DFT results

compound & space group & case & functional & remark & surface energy per unit area [J/m^2] \\
\hline
Al$_{2}$GaAsSb$_{2}$(100) & No. 119 & film 10.6 angstroms in thickness & PBEsol+D3(BJ) & doubtful: it includes the strain energy of another functional's geometry & 0.89 \\